Ga3AlPAs3 (P3m1), +2% biaxial strain in the (0001) plane, other dimensions held; HSE06 hybrid DFT (remark: without LO-TO splitting); ω_max(Γ): 374 cm^-1